Calculated properties

tetragonal TiZnAg2S4 in No. 82 was studied in GGA-PBEsol, where its Debye temperature from elastic constants equals 215.4 K. Within GGA-PBEsol, Ca3BAsO3 in P63/mmc is found to have a Debye temperature from elastic constants of 491.5 K.